Computed values

formula, symmetry, functional, result, measured
Al₂EuGa₂, #139, r2SCAN, {001} Wulff area fraction 1 %, -
γ-titanium aluminide, #123, PBE, calculated energy gap 0.00 eV, "TiAl (phase not stated): band gap = 0 eV (metallic, no gap)"
FInS₂Sr, #59, r²SCAN+rVV10, formation enthalpy -2.09 eV atom⁻¹, -
N₂NaNb, #122, r2SCAN, density 3.83 g/cm3; crystal binding energy relative to isolated atoms 5.24 eV atom⁻¹, -